DFT results

| Compound | Space group | System | Theory | Remark | ΔE_sub [eV] |
|---|---|---|---|---|---|
| InGaBAs3 | Imm2 | P substituting for As (next to 2 B), 1 in 15 | r²SCAN+D3(BJ) | - | -0.14 |
| Nb2AlC MAX phase | P63/mmc | Mo substituting for Al, 1 in 8 | DFT (r2SCAN) | doubtful | 1.90 |
| TiNb5Al2C4 | P3m1 | point defect Sn(Nb) (site 2 of 5), sublattice concentration 1/20 | SevenNet-0 (machine-learned potential) | - | 3.01 |
| TiWMoAl9 | Fmm2 | Zn substituting for Al (next to 8 Al, 1 Mo, 1 Ti and 2 W), 1 in 27 | DFT (r2SCAN) | - | -0.08 |
| β-cadmium oxalate | - | point defect Si(C), sublattice concentration 1/8 | MS0 | doubtful: it includes the strain energy of another functional's geometry | -2.09 |
| Au3Al2 | Pnma | point defect Cu(Au) (next to 6 Al and 4 Au), sublattice concentration 1/24 | DFT (r2SCAN) | - | 0.63 |
| YCo2AlC | Cmcm | point defect Cu(Co), sublattice concentration 1/12 | PET-OMat-S (machine-learned potential) | - | 0.77 |
| Sc3NO3 | P2_1/m | point defect Cl(O) (site 3 of 3), sublattice concentration 1/12 | DFT (PBEsol) | - | 4.33 |
| Ca2Ag4ZnGa3 | C222 | point defect Ge(Ga) (4-fold site), sublattice concentration 1/9 | hybrid DFT (HSE06) | doubtful: it includes the strain energy of another functional's geometry | 0.25 |
| YAg5Al7 | C2 | Ga substituting for Al (next to 6 Ag, 7 Al and 1 Y), 1 in 14 | r²SCAN+SOC | doubtful: it includes the strain energy of another functional's geometry | 0.02 |
| Ti2GaC MAX phase | P6_3/mmc | point defect Ir(Ga), sublattice concentration 1/8 | optPBE-vdW | doubtful: it includes the strain energy of another functional's geometry | 0.76 |
| wurtzite magnesium telluride | P6_3mc | point defect In(Mg), sublattice concentration 1/18 | DFT (PBEsol) | - | 1.89 |
| Ga4As3Bi | C2 | point defect Ge(As) (site 1 of 2), sublattice concentration 1/18 | DFT (r2SCAN) | doubtful | 0.89 |
| δ-Pd2Al3 | - | point defect Hf(Al) (6-fold site), sublattice concentration 1/27 | r²SCAN+SOC | doubtful: it includes the strain energy of another functional's geometry | 1.00 |
| ZnGa3Al12 | P4/mmm | point defect In(Al) (site 3 of 5), sublattice concentration 1/24 | r²SCAN+SOC | - | 0.71 |
| LaCoIn5 | P4/mmm | Pd substituting for Co, 1 in 4 | optB86b-vdW | doubtful: it includes the strain energy of another functional's geometry | -1.23 |
| ilmenite-type ZnGeO3 | R-3 | Cd substituting for Zn, 1 in 8 | SOGGA | doubtful: it includes the strain energy of another functional's geometry | 0.98 |
| Ti2Ir2Co2ZnIn | P-4m2 | Ge substituting for In, 1 in 4 | PET-OMat-S (machine-learned potential) | - | -0.77 |
| magnesium selenate | I-4 | point defect S(Se), sublattice concentration 1/8 | hybrid DFT (HSE06) | - | -3.45 |
| TaNi2Te3 | - | point defect Pd(Ni) (9-fold site) in a sheet, sublattice concentration 1/12 | DFT (PBEsol) | - | 0.17 |
| TiAl3-type Pd3In | I4/mmm | Au substituting for In, 1 in 8 | DFT (r2SCAN) | doubtful | 1.69 |
| Sc3Pd2In4 | P3 | Lu substituting for Sc, 1 in 9 | PET-OMat-S (machine-learned potential) | - | -0.10 |
| CdSiN2 | Pna2_1 | point defect C(N) (site 2 of 2), sublattice concentration 1/16 | DFT (r2SCAN) | - | 3.42 |
| Co5Ni2Ga | Amm2 | point defect Pb(Ga), sublattice concentration 1/4 | DFT (PBEsol) | - | 2.62 |
| ZnC4H2O4 | C2/c | point defect Si(C) (next to 1 H), sublattice concentration 1/16 | BEEF-vdW | doubtful: it includes the strain energy of another functional's geometry | 1.48 |
| NbVC | P3m1 | point defect Ge(C) (next to 6 V), sublattice concentration 1/12 | rev-vdW-DF2 | doubtful: it includes the strain energy of another functional's geometry | 3.78 |
| Ti3Rh | Cmcm | point defect Ta(Ti) (site 1 of 2), sublattice concentration 1/24 | PET-MAD-S 1.6 (machine-learned potential) | - | 0.25 |
| V3AlC2 | P6_3/mmc | point defect N(C), sublattice concentration 1/16 | PET-OMat-S (machine-learned potential) | - | -1.05 |
| Zn2SSe | Pmc2_1 | point defect Cu(Zn) (site 3 of 4), sublattice concentration 1/16 | hybrid DFT (HSE06) | doubtful: it includes the strain energy of another functional's geometry | 2.02 |
| In5Al2N3As4 | R3m | Sn substituting for In (site 5 of 5), 1 in 15 | DFT (PBEsol) | - | 0.15 |
| Rb2LaBiSe4 | P2/m | point defect Ge(Bi), sublattice concentration 1/4 | DFT (LDA) | doubtful: it includes the strain energy of another functional's geometry | 1.42 |
| Sc2TiSnN | P4/mmm | As substituting for N, 1 in 6 | hybrid DFT (HSE06) | - | 3.25 |